Y3Al5O12 [Ia-3d], Ge migration by the interstitial mechanism, garnet, charge +2 | HSE06 | migration energy barrier along the [1 1 -1] direction: 0.91 eV
BaCN2 [R-3c], (41-50) surface plane, N-terminated, with BaC (out of BaCN), half a layer of N, Ba, C, N (out of BaCN), BaC and N beneath, from the bulk band edges | HSE06 | electron affinity (EA): 1.5 eV
InRhO3 [R-3c], substitutionally disordered alloy | r2SCAN | volume: 12 Å^3/atom
Cd2SnSiP4 [I-4], Li on Cd's site, site 2c at 0 0.5 0.25, in the growth that favours it most | r2SCAN with HSE06 band edges | formation energy ΔEf with the Fermi level at the center of the bandgap: 0.29 eV
MgZnSe2 [I-42d], neutral vacant Zn site (Va_Zn), Zn-rich regime | r2SCAN+rVV10 | unrelaxed formation energy E_f: 4.33 eV | change in net magnetic moment: 2 μB
Ba2SrO3 [Fddd], (103) surface, ending in Ba2SrO3 over Ba2SrO3, from the bulk band edges | HSE06 | electron affinity (EA): 0.4 eV
LiSCN [Pnma], (100) surface plane, S-terminated, with C beneath, from the bulk band edges | r2SCAN | VBM depth below vacuum: 6.1 eV
YAl2Si2 [P-3m1], (0001) surface plane, Al-terminated, with Si beneath | r2SCAN | surface formation energy: 0.9 J m-2
RhF3 [R-3c], native Rh interstitial (Rh_i), growth conditions giving the lowest defect formation energy | r2SCAN with HSE06 band edges | formation energy ΔEf with the Fermi level at the center of the bandgap: 4.04 eV
Rb2Zn2AsP [P-6m2], small electron polaron | r2SCAN+rVV10 (remark: no self-trapped carrier was found) | self-trapping energy EST: 0.00 eV
hexagonal La2O3 [P-3m1], Si on La's site next to Sr on La's site | HSE06 | pair binding energy for EF = Ev + Eg/2 (positive if bound): 0.31 eV | pair binding energy for n-type limit, EF = Ec (positive if bound): 0.03 eV | pair binding energy for neutral pair from neutral constituents (positive if bound): 4.57 eV
La2Ag2O2TeSe [P4mm], Te-site F (F_Te) | r2SCAN with HSE06 band edges (remark: further charges may be stable) | PL band width W(300 K) for electron capture by the +1 state: 0.39 eV
ferroelectric LiTaO3 [R3c], interstitial Cl | DD-RSH-CAM | (2+/+) CTL above the VBM: 2.60 eV | (2+/+) CTL below the CBM: 4.09 eV | (+/-) CTL above the VBM: 3.50 eV | (+/-) CTL below the CBM: 3.19 eV
lacunar spinel GaNb4S8, neutral vacant Ga site (Va_Ga), Ga-rich regime | r2SCAN | energy of formation: 1.9 eV
Ca2AtBr3 [R-3m] | r2SCAN+rVV10 | E_exf per unit area: 9.4 meV Å⁻² | energy of exfoliation: 50 meV atom⁻¹ | depth of the monolayer valence band maximum below the vacuum level: 7.07 eV | E_vac − E_CBM (monolayer): 2.56 eV
ScCrCl6 [C2] | r2SCAN+U+rVV10 | E_exf per unit area: 11.8 meV Å⁻² | energy of exfoliation: 48 meV atom⁻¹ | depth of the monolayer valence band maximum below the vacuum level: 8.03 eV | E_vac − E_CBM (monolayer): 5.01 eV | monolayer total magnetic moment: 3 μB per formula unit